Simulation summary

Ba₂MgB₆O₁₂ (space group #148)
functional: r2SCAN
pressure shift rate of the highest-frequency vibrational mode: 4.9 cm-1/GPa
Grueneisen coefficient of the highest-lying vibrational mode: 0.20
smallest Gruneisen parameter of phonon modes at 50 cm-1 and above: -0.17
K_0: 62 GPa

CaAl₂Se₄ (space group #66), at 600 kelvin
functional: r²SCAN+rVV10
median heat-carrier speed in the most thermally conductive direction: 1.8 km s⁻¹
median relaxation time of heat-carrying phonons along the highest-κ direction: 2.7 ps